First-principles data

crystal & symmetry & theory & result \\
\hline
CdInF5 & C2/c & r2SCAN meta-GGA & number of 2p electrons per fluorine atom in filled states 5.7; DOS-weighted average of E − E_VBM over occupied F 2p states -1.67 eV \\
C12H11N3O7 & P-1 & r2SCAN+rVV10 shifted to the HSE06 gap & direct-transition absorption onset at α = 1 × 10⁴ cm⁻¹ 3.43 eV; theoretical absorption edge offset above Eg 0.35 eV; direct-transition absorption onset at α = 10 × 10⁴ cm⁻¹ 3.73 eV; α_direct at λ = 589 nm 0.00 per μm; η_max of an ideal 0.5 μm thick solar cell (direct transitions only) 1.7 % \\
Nb6NiRu & I4/mmm & r2SCAN meta-GGA & number of 4d electrons per niobium atom in filled states 4.2; EF-referenced center of mass of the occupied Nb 4d partial DOS -2.24 eV; number of 3d electrons per nickel atom in filled states 8.8; EF-referenced center of mass of the occupied Ni 3d partial DOS -2.23 eV; number of 4d electrons per ruthenium atom in filled states 7.3; EF-referenced center of mass of the occupied Ru 4d partial DOS -3.04 eV \\
CaNiAs2O7 & P2_1/c & HSE06 hybrid DFT & maximum absolute local magnetic moment on Ni (atomic-sphere integration) 1.71 μB \\